compound & symmetry & method & E_form [eV/atom] \\
\hline
double perovskite Ba2LuBiO6 & - & r2SCAN+rVV10 & -2.75 \\
Pb(NO3)F & Amm2 & r2SCAN+rVV10 & -1.13 \\